Formula, Symmetry, System, Theory, Remark, Result, measured
Ga7AlAs8, F-43m, "Ru_Al center, alloy with ordered site occupancies", DD-RSH-CAM, "spin-orbit coupling matters here, and is left out; less sure for a partly filled d or f shell", E(+/0) - E_VBM 0.67 eV; E_CBM - E(+/0) 1.04 eV, -
wurtzite ZnO, P63mc, "Ag on Zn's site next to Sn on Zn's site, in its lowest form at each charge", HSE06, not checked against measurements, "E(2+/+) - E_VBM 0.41 eV; pressure coefficient of ε(+2/+1) − EV -9 meV/GPa; pressure coefficient of the (+2/+1) transition level relative to the conduction band, as depth below the CBM 25 meV/GPa", -
Al7BN8, Cm, "Co_Al center, alloy with ordered site occupancy, 4b crystallographic site with 4 adjacent nitrogen atoms, 1.90 Å away on average", DD-RSH-CAM, less sure for a partly filled d or f shell; a charge may not be stable; this method missed its lab check, E(-/2-) - E_VBM 5.78 eV; E_CBM - E(-/2-) 0.12 eV, -
zircon (ZrSiO4), -, P_O center, DD-RSH-CAM, this method missed its lab check, E(0/-) - E_VBM 4.95 eV; E_CBM - E(0/-) 3.05 eV, -
cubic CaF2, -, "F_i center, μ_tot(q = 0) = 1 μB, μ_tot(q = -1) = 0 μB", HSE06, -, E(0/-) - E_VBM 1.98 eV; E_CBM - E(0/-) 7.47 eV, -
wurtzite CdS, P63mc, Br on S's site, DD-RSH-CAM + a hydrogenic model with r2SCAN's band mass, this method missed its lab check, E(+/0) - E_VBM 2.78 eV; E_CBM - E(+/0) 0.03 eV, "CdS (P63mc): defect level below the conduction band 0.0325 eV (for Br, donor)"
Al4Sb3As, P-43m, "Sn_Sb center, alloy with ordered site occupancies", r2SCAN+rVV10 with HSE06 band edges, "spin-orbit coupling matters here, and is left out; not converged with the cell's size; this method missed its lab check", E(0/-) - E_VBM 0.49 eV; E_CBM - E(0/-) 0.93 eV, -
ferroelectric orthorhombic HfO2, -, "V_O-Sr_Hf, charge-state-specific ground-state geometry", HSE06, not checked against measurements, "E(0/-) - E_VBM 4.29 eV; pressure coefficient of ε(0/-1) − EV 1 meV/GPa; pressure coefficient of the (0/-1) transition level relative to the conduction band, as depth below the CBM 7 meV/GPa", -